DFT results

MgSb2O6 (No. 136) by r²SCAN -> high-frequency dielectric constant ε_∞ (r2SCAN) 3.82
Sr3Ge2O7 (No. 139) by DD-r2SCANH with spin-orbit coupling -> smallest vertical gap relative to the band gap E_g, both from DD-r2SCANH 0.53 eV
Ba2Fe2O5 (No. 123) by r2SCAN+U -> formation energy -2.32 eV per atom
CuMnVO4 (No. 63) by HSE06 -> formation energy -1.92 eV per atom
ZnBeO2 (No. 122) by HSE06 -> computed band gap 4.65 eV
Li2TiSiO5 (No. 62) by PBE0 -> computed lowest direct bandgap 6.37 eV, density ρ 3.10 g/cc, energy above the convex hull of competing phases -14 meV atom⁻¹
Ac2Hg5 (Ibam) by r2SCAN, from the optical spectrum -> free-carrier plasma energy 3.12 eV
Rb2MgTe2 (Ibam) by r²SCAN -> bulk modulus B_0 17 GPa
La3Mo2O10 (No. 1) by r2SCAN+U -> frequency of the lowest-lying optical mode 87 cm-1
Rb2SiAs2 (No. 72), temperature: 300, mass of: Rb, mass: 300.0 by Boltzmann equation in r2SCAN+rVV10, with Rb's mass set to 300 -> κ_l,avg (300 K, BTE, r2SCAN, mass of one element modified) 1.33 W m-1 K-1, largest principal value of the r2SCAN BTE lattice thermal conductivity tensor at 300 K with the mass of one element artificially altered 2.61 W m-1 K-1, lattice thermal conductivity along the least conductive direction at 300 K (BTE, r2SCAN, one element's atomic mass modified) 0.59 W m-1 K-1, lattice thermal conductivity anisotropy κ_max/κ_min at 300 K with one element's mass changed (BTE, r2SCAN) 4.42, mean phonon thermal conductivity of the isotopically pure crystal at 300 K from the Boltzmann transport equation in r2SCAN, with the mass of one element altered 1.34 W m-1 K-1, r²SCAN BTE mode-averaged phonon linewidth normalized by frequency at 300 K with mass substitution on one element 2.59 %
Co2CrAl (No. 225) by r2SCAN+DMFT at 600 K with a fixed double counting -> visible light transmittance of a 10 nm metal film (DMFT) 16 %, paramagnetic gap from the DMFT optics calculation 0.0 eV, conductivity spectral weight from 0 to 0.5 eV in DMFT, normalised to its band-theory value 58 %, optical absorption coefficient α at λ = 5000 nm (DMFT) 25.9 per μm, DMFT reflectance at 5000 nm 83 %, α_sol (flat surface, DMFT) 39 %; vs observed: band gap = 0 eV (L2_1, metallic, no gap)
ScZr2Ga2 (P4/mbm) by r²SCAN -> rigidity modulus 68 GPa, Young's modulus 168 GPa